## process HCl + Ge(OH)(OGeOH) → GeCl(OH) + Ge(OH)2 in the aqueous phase, pure water as a continuum only, non-dissociated solutes at 1 mol/L
ωB97M-V/SMD//B3LYP-D4 results
remark: checked against only a few measurements
Gibbs energy of reaction at 25 °C: -45.2 kJ/mol
electronic energy of reaction: -43.6 kJ/mol

## process HCl + Ge(OH)(OGeH3)3 → GeH3(OH) + GeCl(OH)(OGeH3)2 in the aqueous phase, pure water as a continuum only, non-dissociated solutes at 1 mol/L
PBE0-D3(BJ)/SMD//B3LYP-D4 results
remark: checked against only a few measurements
Gibbs energy of reaction at 25 °C: -36.6 kJ/mol

## forward reaction of the aqueous equilibrium Si(OH)3(N(CH3)(SiH3)) + H2O ⇌ SiH3(NHCH3) + Si(OH)4, pure water as a continuum only, non-dissociated solutes at 1 mol/L
ωB97M-V/SMD//B3LYP-D4 results
remark: checked against only a few measurements
Gibbs energy of reaction at 25 °C: -44.4 kJ/mol
electronic energy of reaction: -28.4 kJ/mol

## aqueous reaction H3PO4 + [Si(O)(OSiH3)3]⁻ → [Si(O)(OSiH3)2(OP(O)(OH)2)]⁻ + SiH3(OH), pure water as a continuum only, non-dissociated solutes at 1 mol/L
ωB97M-V/C-PCM//B3LYP-D4 results
remark: checked against only a few measurements
Gibbs energy of reaction at 25 °C: -70.1 kJ/mol